Cu2GaPSe4 (space group I-42m) by r²SCAN => computed band-gap energy 0.00 eV
Ti2Se (space group P63/mmc), (0001) in-plane biaxial strain of -1.2% by r²SCAN => a-axis length 3.244 Å, unit-cell parameter c 11.36 Å, density 5.608 g/cm³, mean nearest-neighbor separation 2.587 Å, shortest center-to-vertex distance in the Ti coordination polyhedron 2.587 Å, longest Ti bond length in the first coordination shell 2.819 Å
ScCu2Si2 (space group Fmmm) by HSE06 => D(E) averaged from about 0.4 eV below to about 0.4 eV above EF 0.185 states/eV per atom, max. Γ phonon freq. (computed cell) 513.9 cm-1
L12 VCo3 by r²SCAN => D(E) averaged from about 0.4 eV below to about 0.4 eV above EF 0.795 states/eV per atom
WGaAl2 (space group I4/mmm) by r²SCAN+SOC => mean atomic volume 14.9 Å³/atom
CaMg3O4 (space group Cmmm) by BEEF-vdW => computed direct gap Eg,dir 4.036 eV
Y2CuAgSn (space group Amm2) by r²SCAN => mean atomic volume 22.5 Å³/atom
IBrCl2 (space group P-1), at 2 GPa by LDA (remark: without LO-TO splitting) => top zone-centre optical mode 299 cm-1